Simulation summary

Compound; Symmetry; Case; Functional; Volume [Å³/atom]
orthorhombic SrMg2Bi2; Fmmm, no. 69; -; PBEsol; 30
trigonal VMoSi2C4; P3m1, no. 156; at 4 GPa; PET-OMAD-S (machine-learned potential); 11
rhombohedral Li2CaMgCl6; R3, no. 146; -; optB88-vdW; 22
rhombohedral ordered Rb0.8K0.2H; R-3m, no. 166; -; r²SCAN; 26
tetragonal LaAgIn5; P4/mmm, no. 123; -; SCAN; 26
HfSc3Ta4Ga4; I4mm; -1.5% uniaxial strain along [100]; HSE06; 19
tetragonal BeHg4Se5; I-4, no. 82; -; HSE06; 26
orthorhombic TaP2 (tantalum diphosphide); Immm, no. 71; -; r2SCAN+rVV10; 16
orthorhombic Sc3AlAsS3; Immm, no. 71; -; LDA; 17
monoclinic HgCd2Se3; Cc, no. 9; -; r²SCAN; 29
orthorhombic Ga4NP2As; Amm2, no. 38; -; GFN1-xTB (tight binding); 20
hexagonal CaRhP; P63/mmc, no. 194; -; MS-B86bl; 20
rhombohedral HfZrMo3Cr; R3m, no. 160; -; PBEsol; 17
HfTiRuN3; I4mm; -; r2SCAN+SOC; 10
rhombohedral CsClF6; R-3, no. 148; -0.8% (0001) biaxial strain; LDA; 15
tetragonal Ti2Pd2Au2InAl; P-4m2, no. 115; -; BEEF-vdW; 17
cubic AlSe (aluminium monoselenide); Fm-3m, no. 225; -; HSE06; 20
trigonal Mg5ZnS2Te4; P3m1, no. 156; +1.2% (0001) biaxial strain; HSE06; 30
P-Ti3AlC; -; under uniaxial strain of +2.25% in the [110] direction; PBEsol; 14
cubic ordered AgBr0.75I0.25; Pm-3m, no. 221; -; HSE06; 26
orthorhombic ordered Ga0.8Al0.2Sb; Imm2, no. 44; -; WC; 29
monoclinic AgInSe2O8; C2/m, no. 12; -; PBEsol; 15
SbRh3; Pm-3m; -; r²SCAN; 15
rhombohedral Al5P2AsSb2; R3m, no. 160; -; optB88-vdW; 25